Compound	Symmetry	Case	Method	Remark	Result
amorphous indium gallium zinc oxide with an atomic ratio of In:Ga:Zn = 3:1:1	-	O atom (of those within 4 Å) whose 1s level changes most at interstitial H (charge -1)	HSE06 on r2SCAN geometries	such values missed their lab check; a learned potential made the glass; some sites aren't minima in HSE06; some sites include a lasting rearrangement of the glass; most sites probably have a lower form	3-site mean of the magnitude of C_Q = eQV_zz/h for O-17 bound to 3 In and 1 Zn 3.91 MHz; average of abs(C_Q) for oxygen-17 over the 5 sites where it is bound to 4 In 2.71 MHz; 3-site mean of the magnitude of C_Q = eQV_zz/h for O-17 bound to 1 In and 2 Ga 4.77 MHz; ⟨abs(C_Q)⟩ of ¹⁷O over 3 sites bonded to 1 In, 1 Ga and 1 Zn 4.62 MHz
the reaction CH3NC(CH2)NCH2* → CH3NC(CH2)N* + CH2* on Al/Cu-terminated η2-CuAl(001) (axes b < c < a)	-	-	harmonic transition-state theory on r2SCAN+rVV10//rev-vdW-DF2	the same calculation in rev-vdW-DF2 missed its lab check on barriers	log10 of the forward rate coefficient in s⁻¹ at 200 °C -2.1; log10 of the forward rate coefficient in s⁻¹ at 300 °C 0.6; log10 of the forward rate coefficient in s⁻¹ at 400 °C 2.6; log10(k$_{rev}$/s⁻¹) at 300 °C, per site at unit coverages -6.7
2H-aluminum nitride	-	iridium-on-aluminum substitution (IrAl), charge -1, spin 3/2, about C3v symmetry, nucleus: Al with 4 N at 1.89 Å, 5.12 Å from the atom with the most spin	HSE	-	²⁷Al nuclear quadrupole coupling constant (NQCC) 0.81 MHz; η$_{EFG}$ 0.00; Voronoi spin population of the atom 0.004 electrons; PAW-sphere s spin population of the atom 0.001 electrons; net p-electron spin within the atom's projector augmented-wave sphere 0.002 electrons
layered hexagonal phase of Zn$_{0.67}$Mg$_{0.33}$O with aluminum on 12.5% of the cation sites and a compensating cation-vacancy concentration of 6.25% of those sites, constrained to stay flat	-	fully relaxed, single Zn$_{23}$Mg$_{16}$Al$_{6}$O$_{48}$ SQS	r2SCAN+rVV10	not checked against measurements	a-axis length 3.413 Å; unit-cell edge c 4.256 Å
zinc-blende gallium arsenide	F-43m	gallium-gallium pair (GaAs–GaAs), charge +1, spin 1/2, about Cs symmetry, nucleus: Ga with 4 As at 2.44 to 2.45 Å, 5.72 Å from the atom with the most spin, mean of 2 alike	PBEsol on HSE06 geometries	the ground state is unsure	Voronoi spin population of the atom 0.021 electrons
α-cristobalite SiO$_{2}$(101) surface with 4.9 single silanol groups/nm²	-	reaction O-InEt2* + H2O → O-InEt(OH)* + C2H6 (co-reactant's ligand exchange; following O-H* + InEt3 → O-InEt2* + C2H6; the grafted In is bonded to one O and one OH of the surface), A$_{cell}$ = 1.63 nm²	RPBE//r2SCAN+rVV10	not checked against measurements; includes a rearrangement of the surface	adsorption energy prior to reaction (negative values indicate binding) -0.47 eV
fluorinated monoclinic HfO$_{2}$(-111) surface (18.3 F/nm²)	-	O atom (bonded to H and O, and to Hf of the surface; donating an H bond to F) of intact adsorbed H2O2, coverage 0.76 × 10¹⁴ cm⁻²	r2SCAN on r2SCAN+rVV10 geometries	the surface is metastable, as it has a lower form; a bond of the surface opens; less sure, as electrons probably drifted into a level that the hole pulls down	O Bader charge (core-hole state, incl. hole charge) -0.45 e; extra electrons in the adsorbate's Bader volumes with the core hole relative to the ground state (overestimate of charge transfer) 0.22
amorphous GaZnO_x (Ga/Zn = 5/1)	-	Ga atom (bonded to 5 O at 1.87 to 2.03 Å), pristine, quenched model 4	HSE06 on r2SCAN geometries	such values missed their lab check; a learned potential made the glass	⁷¹Ga quadrupole coupling constant (C_Q) -21.8 MHz
(110) facet of α-PdCl$_{2}$	-	reaction Pd(N2H4)2* + 2 Cl* → Pd vacancy + PdCl2(N2H4)2(g) at a top Pd atom (originally bonded to 4 Cl), 1.55 nm² slab cell	HSE06-D3(BJ)//r2SCAN+rVV10	not checked against measurements	etch product desorption energy 4.00 eV
amorphous GaZnO_x (Ga/Zn = 1/1)	-	Ga atom (bonded to 5 O; to 4 O without the defect; 2.37 Å from the defect) at interstitial H (charge -1; as a hydroxyl; nearest metals Zn at 2.4 Å, Ga at 2.4 Å, Zn at 2.4 Å, Zn at 2.6 Å and Ga at 3.2 Å)	r²SCAN	such values missed their lab check; a learned potential made the glass; metals trap two of the electrons; includes a lasting rearrangement of the glass	⁷¹Ga quadrupole coupling constant (C_Q) -25.4 MHz; quadrupolar asymmetry 0.62
aqueous-phase Si-H cleavage reaction between HF and the SiH(SiH$_{3}$)F-H cluster representing silicon	-	3 additional explicit water molecules, 1 M etchant, associative mechanism	ωB97M-V/C-PCM//B3LYP-D4	this method missed its lab check; the change with temperature is unreliable	common logarithm of the transition-state theory (TST) rate per bond per second in 1 molar etchant at 80 °C 1.9
reaction Rh(hfac)(CO)2* + H* → Rh(CO)2* + Hhfac* on Rh(211)	-	Hhfac: hexafluoroacetylacetone (enol), hfac: hexafluoroacetylacetonate	optB88-vdW//rev-vdW-DF2	the same calculation in rev-vdW-DF2 missed its lab check; only an estimate, as no saddle converged	activation energy relative to the separately adsorbed reactants 1.00 eV
reactant complex of the gas-phase protolysis TaH2Cp2(OH) + H2O → TaHCp2(OH)2 + H2	-	singlet state	r2SCAN-D4//ωB97X-D3(BJ)	not checked against measurements	relative enthalpy ΔH at 298 K (isolated reactants taken as zero) -41.8 kJ/mol
O in-diffusion saddle point at the (111)-oriented Pd surface	-	15.1 at./nm² of adsorbed O (9 per simulation cell), path linking the weakest-bound atom's most stable surface and subsurface (to 2.15 Å depth) sites, others as surface spectators	rev-vdW-DF2	the highest saddle may be that of a move along the surface; the saddle leads to a state with a displaced host atom	Δz of O from the topmost clean-surface atoms (positive outward) 1.15 Å; closest oxygen–palladium contact distance 1.97 Å; distance d_O–O to the nearest neighbouring O of the overlayer 2.69 Å; Bader charge of the oxygen atom -0.58 e
hydroxylated cubic bixbyite In$_{2}$O$_{3}$(111) with 3.4 bridging OH groups per nm²	-	reaction O-H* + InEt2(hmds) → O-InEt2* + SiMe3(NHSiMe3) (first ligand exchange; hmds = bis(trimethylsilyl)amido), in-plane supercell area 1.78 nm²	HSE06-D3(BJ)//r2SCAN+rVV10	r2SCAN+rVV10 missed its lab check on barriers; the path ends above the lowest product, and the step's own rise may be far lower	effective energy barrier including the desorption step (largest climb from any state to any later state) 2.10 eV
initially clean β-Si$_{3}$N$_{4}$(10-10) surface after adsorption of 4.5 HBr molecules per nm²	-	1.32 nm² slab cell	r2SCAN+rVV10	a rebuilt layer, which a real surface needn't reach	q_Br from Bader charge analysis, averaged over added Br with 1 Si in the first coordination shell -0.72 e; mean Br-Si bond length for added bromine bonded to 1 Si 2.255 Å
gas-phase dissociative ionization e⁻ + NbCl5(NCMe) → NbCl5 + MeCN⁺ + 2 e⁻	-	NCMe: acetonitrile	r2SCAN-D4//ωB97X-D3(BJ)	not checked against measurements	thermochemical onset at 0 K 12.41 eV
HfF$_{3}$-NH$_{2}$ in an aqueous medium	-	prior to attack on the bond marked by the dash	ωB97M-V/SMD//B3LYP-D4	-	Wiberg bond index (WBI) for the Hf-N bond to the departing group 1.01; IAO partial charge of the central Hf 2.04 e; IAO atomic charge on the departing N atom -1.00 e; highest occupied molecular orbital (HOMO) energy -9.824 eV; lowest unoccupied MO energy (orbital may be spatially diffuse) 0.682 eV
hydroxylated α-Al2O3(0001), with 15.3 bridging OH per nm²	-	C atom (in C9H24N3Zr; bonded to 3 H and C; one of 3 alike) of the adsorbed product of the step O-H* + Zr(NEtMe)4 → O-Zr(NEtMe)3* + HNEtMe, coverage 0.73 per nm²	r2SCAN ΔSCF on r2SCAN+rVV10 geometries	its lab check passed, but had no case like this; the product may have lower forms	C 1s binding energy (referenced to the vacuum level of the adsorbate-free surface, calibrated to one measured line) 288.74 eV
gaseous WCl5(OH)	-	name: pentachloro(hydroxo)tungsten	binary-encounter-Bethe (BEB) theory on G0W0 levels//ωB97X-D3(BJ)	not checked against measurements	total ionisation cross section σ$_{ion}$ for 100 eV electrons 23.0 Å²; total ionisation cross section σ$_{ion}$ for 200 eV electrons 18.0 Å²; total ionisation cross section σ$_{ion}$ for 500 eV electrons 10.4 Å²; total ionisation cross section σ$_{ion}$ for 1000 eV electrons 6.28 Å²
amorphous Al$_{2}$O$_{3}$ film on amorphous In$_{3}$GaZn$_{2}$O$_{8}$	-	Ga atom (bonded to 4 O at 1.86 to 1.89 Å; 2.9 Å from the defect's centre; 1.2 Å into the amorphous In3GaZn2O8 from the interface) at an O vacancy (charge +2; 1.1 Å into the amorphous In3GaZn2O8 from the interface) in a stack	HSE06 ΔSCF	atoms' shifts narrowly missed their lab check; one small model of the interface; includes a wider rearrangement of the stack	Ga 2p binding energy shift relative to the average inside the defect-free amorphous In$_{3}$GaZn$_{2}$O$_{8}$ 1.01 eV
bare rutile TiO2(110)	-	ordered monolayer of the amine C6H7N (R-NH2 → RNH2*, R = phenyl), 5.23 molecules per nm², 2 per cell	rev-vdW-DF2	this kind of calculation missed its lab check; sensitive to the slab's thickness; such tilts were far too large; not every molecule is bonded to the surface	average tail tilt angle from the surface normal 57 deg
amorphous indium gallium zinc oxide with an atomic ratio of In:Ga:Zn = 10:1:1	-	In atom (bonded to 6 O; to 5 O without the defect; 4.00 Å from the defect) at an O vacancy holding two H (charge 0; as two H on metals; the missing O was bonded to 3 In and 1 Ga; nearest metals Ga at 1.8 Å, In at 2.3 Å, In at 2.4 Å, In at 2.5 Å and In at 3.6 Å)	r²SCAN	such values missed their lab check, which had only other elements; a learned potential made the glass; includes a lasting rearrangement of the glass	QCC C_Q for In-115 113 MHz; quadrupolar asymmetry 0.64
intermediate minimum on the potential energy surface for the gas-phase oxidative addition RhCl(CO)$_{2}$ + GeH$_{4}$ → RhH(GeH$_{3}$)Cl(CO)$_{2}$	-	singlet state, old and new bonds both present	ωB97X-D3(BJ)	-	d(Ge–H) for the bond broken by the reaction 1.67 Å; Mayer bond index of the Ge-H bond that the reaction cleaves 0.52; d(Rh–Ge) for the bond formed by the reaction 2.61 Å; MBO of the Rh–Ge bond that forms in the reaction 0.43; d(Rh–H) for the bond formed by the reaction 1.70 Å; MBO of the Rh–H bond that forms in the reaction 0.43
Si(001)–HfSiO$_{4}$ interface	-	O atom (bonded to 2 Si at 1.60 to 1.68 Å with an angle of 137°; 1.6 Å from the defect's centre; 0.2 Å into the Si from the interface) at a Si dangling bond (backed by two Si and one O) (charge +1; 1.1 Å into the Si from the interface) in a stack	r2SCAN ΔSCF on HSE06 geometries	atoms' shifts narrowly missed their lab check; one small model of the interface	XPS binding-energy shift of O 1s from the same atom's defect-free value 0.35 eV
unmodified platinum (111)	-	ordered monolayer of the phosphonic acid C12H27O3P (R-PO(OH)2 → RPO3H* + ½ H2, R = dodecyl), packing density 5 molecules/nm², 1 per supercell	r2SCAN+rVV10 on rev-vdW-DF2 geometries	not checked against measurements; includes a rearrangement of the surface	grafting energy per molecule from the vapour onto the ungrafted surface (favourable when negative) -1.99 eV
amorphous indium gallium zinc oxide with an atomic ratio of In:Ga:Zn = 3:1:2	-	Ga atom (bonded to 4 O; 3.88 Å from the defect) at an O vacancy with one H 3.6 Å away (charge -1; as H on metal; the missing O was bonded to 3 In and 1 Ga; the metals nearest to the vacant site are Zn at 1.5 Å, Ga at 1.6 Å, In at 2.5 Å, Zn at 2.8 Å and Zn at 3.5 Å)	r²SCAN	such values missed their lab check; a learned potential made the glass; it may ionize in a larger cell; metals trap two of the electrons, and in HSE06 such forms are almost never as stable as charge +1	⁷¹Ga quadrupole coupling constant (C_Q) 12.1 MHz; quadrupolar asymmetry 0.68
CCHC(CC)CC adsorbed on Al/Ru-terminated RuAl(110)	-	-	rev-vdW-DF2	-	net adsorbate charge (Bader partitioning of the electron density) -3.03 e; work-function difference between the surface with and without the adsorbate, one adsorbate per 1.01 nm² -0.01 eV; highest adsorbate normal-mode frequency (harmonic approximation) 3051 1/cm
Si0.5Ge0.5(100)-(2×1), with one H on each dimer atom	-	C atom (in C9H21O3Ti; bonded to 3 H and C; one of 6 alike) of the adsorbed product of the step Si-H* + Ti(OiPr)4 → Si-Ti(OiPr)3* + iPrOH, coverage 0.82 per nm²	HSE06 ΔSCF on r2SCAN+rVV10 geometries	its lab check passed, but had no case like this; one random arrangement of the alloy; the product may have lower forms	C 1s binding energy (referenced to the vacuum level of the adsorbate-free surface, calibrated to one measured line) 289.85 eV
the aqueous cleavage of the Zn-O bond of Zn(OH)(H2O)2-OGa(OH)2(H2O) (a cluster model of an oxide of In, Ga, Zn or Sn, such as IGZO or ITO) by HCl	-	3 further explicit waters, etchant at 1 mol/L, its parts already together, a path on which the metal first binds the new group	ωB97M-V/SMD//B3LYP-D4	this method missed its lab check; the metal has fewer neighbors than in many solids, so may react far more easily than its film; the metal may hold too few waters; ωB97M-V's barriers on metals are below measured ones; forms with a further bridge, which can be much lower, were left out	Gibbs free energy barrier at 25 °C (largest rise from the reactants or any preceding minimum) 20.7 kJ/mol
InGaZnO$_{4}$ (amorphous, quench rate = 3 K/ps)	-	O atom (bonded to 2 In and 1 Ga; 3.28 Å from the defect) at interstitial H (charge -1; as a hydroxyl; nearest metals Ga at 2.3 Å, Zn at 2.4 Å, Zn at 2.5 Å, Zn at 2.6 Å and In at 2.6 Å)	r²SCAN	not checked against measurements; a learned potential made the glass; it may ionize in a larger cell; metals trap two of the electrons, and in HSE06 such forms are almost never as stable as charge +1; without the cell's charged background, about 0.2 eV higher per unit of positive charge; with the core hole its sign may differ	initial-state ΔBE(O 1s) vs. the O mean in the defect-free film -0.04 eV; change in the atom's initial-state O 1s binding energy on introducing the defect 0.18 eV
V_O + H near the interface of amorphous Al$_{2}$O$_{3}$ on beta-Ga$_{2}$O$_{3}$(-201)	-	β-Ga$_{2}$O$_{3}$, d = 3.3 Å from interface 1	r²SCAN	one site in one model; the passivant doesn't stay bonded at the defect; not checked against measurements	binding energy (positive if bound) relative to interstitial H 4.3 Å into the β-Ga2O3 (Fermi level at the VBM of β-Ga2O3) -0.61 eV